Computed values

Task: estimate the transition-state theory on rev-vdW-DF2//r2SCAN+rVV10 result for benzoic acid adsorbed on non-crystalline Al2O3 with 7.2 surface OH groups per square nanometer (1.11 nm² cell) (remark: not checked against measurements; includes a surface proton's move; one patch of a glass that a learned potential made; the slab has a lower form).
Answer: Arrhenius activation energy of molecular desorption (250 °C) 1.42 eV, log10 of the rate constant of molecular desorption in s⁻¹ (150 °C) 2.0, log10 of the rate constant of molecular desorption in s⁻¹ (250 °C) 5.3, log10 of the rate constant of molecular desorption in s⁻¹ (350 °C) 7.5 and log10 of the rate constant of molecular desorption in s⁻¹ (450 °C) 9.0